Simulation summary

Compound, Symmetry, System, Method, Density of states within about 0.4 eV of the Fermi energy [states/eV per atom]
C3MoTi2W, "P1, triclinic", "substitutional Hf impurity at the Ti site (site 2 of 2), 1 of 8 replaced", HSEsol, 0.288
AgCuPS4, I-4, "As substituting for P, 1 in 5", optPBE-vdW, 0.588